Simulation summary

optB88-vdW//rev-vdW-DF2 predicts that the reaction Pt(MeCp)(CH3)3(g) + 10 H2(g) → Pt(s) + 9 CH4(g) (remark: this method missed its lab check, putting depositions too far uphill) has an electronic reaction energy ΔE_r of -9.74 eV, a Gibbs reaction energy at 200 °C, all gases at 1 bar each of -7.42 eV, a Gibbs reaction energy at 300 °C, all gases at 1 bar each of -7.23 eV and a Gibbs reaction energy at 400 °C, all gases at 1 bar each of -7.01 eV. RPBE//rev-vdW-DF2 predicts that Nb(CH₃)₃Cl₂(g) + 9/4 SiH₃CH₃(g) → NbSi₂(s) + 1/4 SiCl₂(g) + 21/4 CH₄(g) + 3/2 HCl(g) (remark: this method missed its lab check, putting depositions too far uphill) has an electronic reaction energy ΔE_r of -3.80 eV, a Gibbs reaction energy at 200 °C, all gases at 1 bar each of -5.27 eV, a Gibbs reaction energy at 300 °C, all gases at 1 bar each of -5.62 eV and a Gibbs reaction energy at 400 °C, all gases at 1 bar each of -5.97 eV. ωB97M-V/SMD//B3LYP-D4 with no outer waters gives the aqueous half-reaction [TeOF₅(OH)]²⁻ + 2 H⁺ + 2 e⁻ → [TeF₅(OH)]²⁻ + H₂O (remark: this method missed its lab check; the method's mean absolute error on like measurements is 0.49 V) an E°_red (vs. SHE) of 1.26 V. r²SCAN on HSE06 geometries predicts that a C-on-Si antisite defect complexed with a vanadium dopant on a Si site in 4H-CSi (4H polytype, charge -1, spin 1, on the quasi-cubic site of Si and the quasi-cubic site of Si, about C1 symmetry, nucleus: Si with 4 C at 1.85 to 1.91 Å, 3.06 Å from the atom with the most spin) has a Voronoi spin population of the atom of 0.010 electrons. CCSD(T)//ωB97X-D3(BJ) predicts that gas-phase ligand exchange between SiH₂(CH₃)₂ and BH₃ to form SiH₃CH₃ and BH₂CH₃ (remark: not checked against measurements) has a molar reaction enthalpy Δ_rH at T = 298 K of -10.4 kJ/mol. CCSD(T)//ωB97X-D3(BJ) gives the gas-phase ion-pair formation e⁻ + FeCpCl → FeCp⁺ + Cl⁻ + e⁻ (remark: not checked against measurements) a thermochemical threshold E_th(0 K) of 7.95 eV. HSE06 gives Cr_Ge in diamond-cubic Ge in Fd3̄m (at the measured lattice, charge -1, spin 3/2, about C3v symmetry, nucleus: Ge with 3 Ge at 2.42 to 2.46 Å and 1 Cr at 2.46 Å, 2.46 Å from the atom with the most spin, mean of 3 alike) (remark: may be spin-contaminated; sensitive to the k-mesh) a Voronoi spin population of the atom of -0.131 electrons, a N_s↑ − N_s↓ in the atom's PAW sphere of -0.028 electrons, an integrated p spin density inside the atomic PAW sphere of -0.094 electrons and an atomic d spin population ρ_d (PAW sphere) of 0.011 electrons. HSE06 predicts that a nearest-neighbor W_Hf–V_O pair in m-HfO₂ (at the O site with 4 Hf neighbors (average distance 2.20 Å), spin moment 1 μB in the +1 charge state and 2 μB in the 0 charge state) (remark: such barriers missed their lab check, and real ones can be far lower) has a classical barrier for electron capture at charge state +1 (configuration-coordinate diagram) of 0.40 eV and a ΔE_b for e⁻ capture (Marcus), initial charge state +1 of 0.38 eV. DD-PBE0 on HSE06 geometries predicts that Nb_Ga in wurtzite GaN in P6₃mc (charge 0, spin 1, about C3v symmetry, nucleus: Ga with 4 N at 1.93 to 1.95 Å, 3.24 Å from the atom with the most spin, mean of 6 alike) (remark: the isotropic part lacks core polarization) has a Fermi contact term for ⁶⁹Ga of 52.7 MHz and a ⁶⁹Ga anisotropic hyperfine parameter b (A∥ = a + 2b) of 1.77 MHz. harmonic transition-state theory on r²SCAN+rVV10//rev-vdW-DF2 gives the surface reaction Co(acac)(a) → Co(a) + acac(a) over Co/Si-terminated CoSi₂(110) (acac: acetylacetonate) (remark: the same calculation in rev-vdW-DF2 missed its lab check on barriers; the barrier may be too low, as DFT didn't follow the whole path) a log10 k_fwd (s⁻¹) at 200 °C of 4.6, a log10 k_fwd (s⁻¹) at 300 °C of 6.0, a log10 k_fwd (s⁻¹) at 400 °C of 6.9 and a log10 of the reverse rate constant in s⁻¹ at 300 °C, per site at unit coverages of -0.3. HSE06 gives polar orthorhombic (Pca21) ZrO2 with C on 1.56% of the anion sites and compensating vacancies on 1.56% of the O sites (stress-free, Zr32CO62 cell, single domain, axis 1 the long one and 3 along the polarization as counted from fluorite) (remark: not checked against measurements) a stress-form piezoelectric constant (e33) of -0.93 C m⁻², a stress-form piezoelectric constant (e31) of -1.57 C m⁻², a stress-form piezoelectric constant (e32) of -1.46 C m⁻², a stress-form piezoelectric constant (e15) of -0.19 C m⁻² and a stress-form piezoelectric constant (e24) of 0.78 C m⁻². CCSD(T)//ωB97X-D3(BJ) predicts that the gas-phase addition reaction of CrO₂Cl₂ with SiH₂Cl₂ giving CrO(SiH₂ClO)Cl₃ (remark: not checked against measurements; part of the path wasn't followed, so the barrier may be higher; its basis overbinds saddles with such heavy atoms, so the barrier is probably too low) has a ΔH‡(298 K) relative to separated reactants on the singlet surface of 133.8 kJ/mol. PBEsol ΔSCF on HSE06 geometries predicts that an O atom (bonded to 1 C at 1.42 Å and 1 Si at 1.61 Å with an angle of 121°; bonded to the added C; 3.9 Å into the amorphous SiO2 from the interface) at an O dangling bond (backed by one Si) with added CH3 (charge 0; 4.8 Å into the amorphous SiO2 from the interface) in a stack of SiO2 on Si(001) (remark: atoms' shifts narrowly missed their lab check; one small model of the interface) has an O 1s chemical shift relative to the same atom in the absence of the defect of -0.08 eV, an O 1s ΔBE, initial-state part (with defect minus without, same atom) of 0.20 eV and a final-state contribution to the O 1s core-level shift relative to the same atom without the defect of -0.28 eV. HSE06 on r²SCAN geometries predicts that a Zn atom (bonded to 4 O; 2.97 Å from the defect) at an O vacancy holding one H (charge -1; as H on metal; the missing O was bonded to 2 In and 2 Zn; nearest metals In at 1.7 Å, In at 2.0 Å, Zn at 2.3 Å, Zn at 2.9 Å and Ga at 3.6 Å) in amorphous 5:1:3 indium-gallium-zinc oxide (remark: such values missed their lab check; a learned potential made the glass; it may ionize in a larger cell; metals trap two of the electrons, and in HSE06 such forms are almost never as stable as charge +1) has a nuclear quadrupole coupling constant C_Q of ⁶⁷Zn of -25.6 MHz. LC-ωPBE + transition-state theory with a kT/h prefactor predicts that a Si3≡Si• dangling bond near the HfO₂/Si(001) interface (0.6 Å into the Si from interface 1, the upper (001) face of Si against HfO2, total charge 0, reaction: Si• + HCl → Si-Cl + H) (remark: one path at one site in one model; the bonds that change differ from those named; the released atom ends up bonded, not free; not checked against measurements) has a log10 k_−1 (k_−1 in s⁻¹, reverse step, ZPE-corrected) at 125 °C of -7.7 and a log10 k_−1 (k_−1 in s⁻¹, reverse step, ZPE-corrected) at 400 °C of 1.0. rev-vdW-DF2 predicts that Mg_6/SiO₂(101) (α-cristobalite, 2.4 OSiMe3 nm⁻², 2.4 OH nm⁻²) (most stable configuration found, no reaction with the surface) (remark: the same calculation in r2SCAN+rVV10 missed its lab check; may include a change of the surface itself; an atom lies within the surface; includes a change of depth between the clusters; rests on an intact structure that is metastable against reacting with the surface) has a fragmentation energy into adsorbed clusters of 4 and 2 atoms of 0.66 eV.